| crystal | symmetry | case | functional | remark | result | observed |
|---|---|---|---|---|---|---|
| RbLi2AsCl6 | R-3 | - | DFT (r2SCAN) | - | formation energy -1.59 eV per atom | - |
| MoReS4 | Pm | sheet, 1 layer | r²SCAN+D3(BJ)-ATM | - | hole mass (harmonic mean over directions) 1.023 m_e | - |
| CoNi | P-6m2 | - | DFT (PBEsol) | - | density of states within about 0.2 eV of the Fermi level 1.000 states/eV per atom; mean Fermi velocity 3.361 10⁵ m/s; spin polarisation near the Fermi level -69.67 %; largest spin moment on one atom 1.750 μB | CoNi (Fm-3m): ordered moment = 1.8 μB (for Co, neutron diffraction) |
| Ti3CoIr2Rh3Al3 | Imm2 | - | optB88-vdW | doubtful: it includes the strain energy of another functional's geometry | energy of mixing from TiIrRhAl and TiCoRhAl in the I-4m2 structure 6.384 meV/atom | - |